Q: What does r²SCAN+rVV10 give for one Pt adatom on strained Au(111) (ε_xx = ε_yy = +1.5%)?
A: The shortest distance to an Au atom at the transition state of the lowest-barrier hop is 2.55 angstrom, the height above the topmost atom of the clean surface at the saddle point of the lowest-barrier hop is 1.74 angstrom, the Bader partial charge at the lowest-barrier hop's transition state is -0.16 e and the unsigned Hirshfeld spin moment of the adatom in the transition state for the easiest hop is 0.00 μ_B.